First-principles data

Task: estimate the LDA (VWN) result for Zn2Ta [Fd-3m] (under uniaxial strain of -0.5% in the [111] direction).
Answer: electronic density of states at the Fermi level N(EF) 0.387 states/eV per atom